DFT results

* C15 CaAl₂: PBEsol net magnetic moment μ 0.0 μB per atom
* InTiTaO₆ [P4₂nm], temperature: 300, bands: hse06, carriers: holes, doping: 19: perturbation theory (r²SCAN) high-frequency dielectric constant used as input to AMSET 5.4